DFT results

When Ba$_{2}$P$_{2}$O$_{7}$ (barium diphosphate) (No. 12) is calculated with DD-RSH-CAM, the theoretical E$_{g}$ (direct) is 9.258 eV.
We ran GW (G0W0@HSE06) on Na$_{2}$PbCdCl$_{6}$ (No. 146) and found that its theoretical E$_{g}$ (direct) is 6.134 eV.
We ran r2SCAN on Pb$_{2}$Ge$_{2}$STe$_{3}$ (No. 160) (+2.4% (0001) biaxial strain) and found that its theoretical E$_{g}$ (direct) is 1.051 eV.
We ran DD-RSH-CAM on SrPb$_{3}$O$_{4}$ (No. 107) and found that its theoretical E$_{g}$ (direct) is 3.823 eV.